Crystal, Space group, Method, Result
TlLiCs2F6, R-3m, DFT-r2SCAN, mean atomic volume 17.5 A^3/atom
NbCl2F2, Immm, r2SCAN+D4, density ρ 3.42 g/cm3; energy above the lowest-energy combination of other phases -11 meV/atom